Calculated properties

third intermediate in the aqueous cleavage of the Ti-O bond of Ti(OSiH3)2(OH)-OSiH3 (a cluster model of a silicate of Ti) by H2O2 (keeping its O-O bond), 3 further explicit waters, etchant at 1 mol/L, a path on which the metal first binds the new group; at this point: with the bond whole and a new group other than water on the metal
functional: B3LYP-D4/C-PCM
r(Ti–O_leaving): 1.871 Å

protolysis of Ti(CH3CH(CH3)O)4 by HI in the gas phase, giving Ti(CH3CH(CH3)O)3I and CH3CH(CH3)OH
functional: ωB97X-D3(BJ)
length of the first reactant's titanium–oxygen bond undergoing reaction: 1.80 Å
Ti-O Mayer BO (reacting bond, reactant 1): 0.97
Hirshfeld charge of Ti in the first reactant: 0.60 e
length of the reacting H–I bond in the second reactant: 1.61 Å
Mayer bond order (MBO) of the reactive H–I bond in the second reactant: 0.99

protonolysis reaction Ti(OH)2F2(g) + H2O(g) → Ti(OH)3F(g) + HF(g)
functional: ωB97X-D3(BJ)
length of the new titanium–oxygen bond in the first reaction product: 1.79 Å
BO_Mayer(Ti–O) of the new bond in product 1: 1.07
Ti Hirshfeld charge (first product): 0.73 e
r(H–F) for the bond formed in the second product: 0.93 Å
Mayer bond order between the newly bonded H and F atoms in the second product: 0.97

TS2 structure on the Ti–O cleavage pathway of Ti(OH)3-OTi(OH)3 (a molecular model of TiO2) reacting with H3PO4 in water, 2 further explicit waters, etchant at 1 mol/L, a path on which the metal first binds the new group; at this point: Ti-O breaks
functional: B3LYP-D4/C-PCM
r(Ti–O_leaving): 2.838 Å
imaginary frequency (absolute value): 93 cm⁻¹